* Ru(CO)4 on Al-precovered (14.9 nm⁻²), Al-terminated RuAl(100), 1.07 nm² cell: rev-vdW-DF2 (remark: the layer is metastable) nearest-neighbour Ru_ads–Al_surf distance 2.60 angstrom, nearest-neighbour C_ads–Al_surf distance 1.99 angstrom, nearest-neighbour O_ads–Al_surf distance 1.84 angstrom, longest Ru-C bond length in the adsorbate 2.50 angstrom, longest C-O bond length in the adsorbate 1.50 angstrom